Computed values

Crystal	System	Theory	Remark	ΔG° at 25 °C [kJ/mol]
aqueous conversion of [Cu(CHO2)(H2O)5]⁺ (octahedral, doublet, ligand bound by 1 carboxyl O) to [Cu(CHO2)(H2O)3]⁺ (square planar, doublet, ligand bound by 1 carboxyl O)	balanced by liquid water; ligand, in any protonation state: formate	ωB97M-V/SMD//B3LYP-D4 with no outer waters	not checked against measurements	13.2
aqueous conversion of [NbO(H3SiO4)(OH)2(H2O)2] (distorted octahedral, singlet, ligand bound by 1 O, protonated at O ×3) to [NbO(H3SiO4)(OH)2(H2O)] (trigonal bipyramidal, singlet, ligand bound by 1 O, protonated at O ×3)	balanced by liquid water; ligand, in any protonation state: silicate	ωB97M-V/SMD//B3LYP-D4 with no outer waters	not checked against measurements	6.3
aqueous conversion of [WO2(C6H4O2)(OH)(H2O)]⁻ (distorted octahedral, singlet, ligand bound by 2 phenolic O) to [WO2(C6H4O2)(OH)]⁻ (trigonal bipyramidal, singlet, ligand bound by 2 phenolic O)	balanced by liquid water; ligand, in any protonation state: catecholate	LC-ωPBE-D3(BJ)/SMD//B3LYP-D4 with no outer waters	not checked against measurements	-6.6
the aqueous conversion of [MoO2(C6H4O2)(OH)(H2O)]⁻ (octahedral, singlet, ligand bound by 2 phenolic O) to [MoO2(C6H4O2)(OH)]⁻ (trigonal bipyramidal, singlet, ligand bound by 2 phenolic O)	balanced by liquid water; ligand, in any protonation state: catecholate	ωB97M-V/SMD//B3LYP-D4 with 12 explicit outer waters and a learned potential's vibrations	not checked against measurements; unsure by about 10 kJ/mol	4.0
the aqueous conversion of [In(C3H2O4)(OH)(H2O)3] (octahedral, singlet, ligand bound by 2 carboxyl O) to [In(C3H2O4)(OH)(H2O)4] (pentagonal bipyramidal, singlet, ligand bound by 2 carboxyl O)	balanced by liquid water; ligand, in any protonation state: malonate	ωB97M-V/SMD//B3LYP-D4 with 12 explicit outer waters and a learned potential's vibrations	not checked against measurements; unsure by about 10 kJ/mol	10.0
the aqueous conversion of [MoO2Cl2(OH)]²⁻ (trigonal bipyramidal, doublet) to [MoOCl2(OH)3]²⁻ (octahedral, doublet)	balanced by liquid water	ωB97M-V/SMD//B3LYP-D4 with no outer waters	not checked against measurements	9.1
the aqueous conversion of [NiF3(H2O)3]⁻ (octahedral, triplet) to [NiF3(H2O)2]⁻ (square pyramidal, triplet)	balanced by liquid water	ωB97M-V/SMD//B3LYP-D4 with no outer waters	not checked against measurements	5.3
aqueous conversion of [Ag(CN)(H2O)2] (distorted T-shaped, singlet, ligand bound by 1 C) to [Ag(CN)(H2O)] (linear, singlet, ligand bound by 1 C)	balanced by liquid water; ligand, in any protonation state: cyanide	ωB97M-V/SMD//B3LYP-D4 with no outer waters	not checked against measurements	-4.9